HISS run on H atom in an interstitial position near the boundary between nitrided SiO2 and 4H-SiC polar faces, 4.7 Å into the 4H-SiC from interface 2, the C face, (000-1), of 4H-SiC against nitrided SiO2, bonded to 1 C at charge +1, bonded to 4 Si at charge -1 (remark: one site in one model; shallow levels aren't counted; its depth differs with its charge) finished: thermodynamically stable charge state with E_F at the 4H-SiC valence band maximum = 1 e, stable charge state at the CBM of 4H-SiC = -1 e